Computed values

r²SCAN run on AsPTe2S4 in P1 (remark: doubtful: it includes the strain energy of another functional's geometry) finished: formation energy = -0.1 eV/atom
PBEsol+DMFT run on orthorhombic Hf2TiO5 in Cmc21, under 4 GPa finished: largest lasting moment of a d shell in the paramagnet = 1.867 μB, largest instantaneous moment of a d shell = 2.027 μB
PBE0 run on hexagonal LaTlSeTe in P-6m2 finished: theoretical smallest direct gap = 3.340 eV
SevenNet-0 (machine-learned potential) run on rhombohedral NaBiSTe in R3m finished: shear modulus (Hill average) = 11.86 GPa, Young's modulus (Hill average) = 31.17 GPa, elastic constant C11 = 52.13 GPa, elastic constant C12 = 23.02 GPa, elastic constant C13 = 17.96 GPa, elastic constant C33 = 35.38 GPa
HSE06 run on tetragonal Fe2InS2 in I4/mmm finished: density of states within about 0.2 eV of the Fermi level = 0.197 states/eV per atom
OFR2 run on monoclinic Ti2Al2C3 in C2/m finished: density of states within about 0.2 eV of the Fermi level = 0.344 states/eV per atom
r²SCAN run on orthorhombic MnFePtPd in Imm2 finished: density of states within about 0.4 eV of the Fermi level = 0.689 states/eV per atom, shear modulus (Hill average) = 52.55 GPa, Young's modulus (Hill average) = 142.6 GPa, highest zone-centre vibration of the computed cell = 233.6 cm⁻¹, largest spin moment on one atom = 4.122 μB, Poisson's ratio (Hill average) = 0.357
HSE06 run on Cs2AgBiCl6 double perovskite in Fm-3m, under biaxial strain of -2.25% in the (001) plane finished: theoretical band gap = 2.8 eV [expt.: unstrained Cs2AgBiCl6 (elpasolite (double perovskite), Fm-3m): band gap = 2.77 eV (powder, indirect)]
GGA-PBEsol run on orthorhombic FeCu2 in Fmmm, under biaxial strain of -0.75% in the (001) plane (remark: not the ground state) finished: density of states within about 0.4 eV of the Fermi level = 1.263 states/eV per atom, largest spin moment on one atom = 2.004 μB, energy relative to the unstrained cell = 0.557 meV/atom, mean in-plane stress, positive in tension = -1.157 GPa
rVV10 run on C6H10ClNO2 in P-1 (remark: without LO-TO splitting) finished: highest zone-center phonon = 3226 cm-1
r²SCAN run on monoclinic Cd3Sn3Se5Te in C2/m finished: formation energy = -0.5 eV/atom
PET-OMat-S (machine-learned potential) run on NbMo2Pt2Al6 in Cm finished: shear modulus (Hill average) = 52.47 GPa, Young's modulus (Hill average) = 141.0 GPa, Poisson's ratio (Hill average) = 0.344, longitudinal speed of sound in a polycrystal = 5.224 km/s, transverse speed of sound in a polycrystal = 2.549 km/s, elastic Debye temperature = 340.9 K
HSE06 run on rhombohedral Cs3K2AgSb2 in R-3m finished: lattice constant a = 6.300 Å, lattice constant c = 29.73 Å, density = 4.037 g/cm³, mean distance to the nearest neighbour = 3.364 Å, shortest distance from Cs to its first shell of neighbours = 3.758 Å, longest distance from Cs to its first shell of neighbours = 4.466 Å
GGA-PBEsol run on tetragonal Sc3IrZn2 in P4/mmm (remark: doubtful) finished: density of states within about 0.2 eV of the Fermi level = 0.711 states/eV per atom
HSE06 run on La2Bi4O9 in C2 finished: theoretical smallest direct gap = 2.613 eV
OFR2 run on tetragonal Al2GaP2As in I4mm finished: density of states within about 0.2 eV of the Fermi level = 0.433 states/eV per atom